First-principles data

When the Σ9 (114)[1-10] symmetric tilt grain boundary in bcc Fe is calculated with r2SCAN meta-GGA (remark: r2SCAN probably overstates its magnetism), the distance of closest approach between Fe atoms is 2.35 Å.